Calculated properties

When the reactant complex of the gas-phase protolysis MnCp2 + N2H4 → Mn(NH2NH)Cp + CpH (sextet) is calculated with ωB97X-D3(BJ), the scissile Mn–C bond distance is 2.39 Å, the MBO(Mn–C) for the bond broken during the reaction is 1.13, the scissile H–N bond distance is 1.01 Å, the MBO(H–N) for the bond broken during the reaction is 0.98, the Mn-N bond distance (bond that forms during the reaction) is 2.25 Å and the Mayer bond order of the new Mn–N bond made by the reaction is 0.32.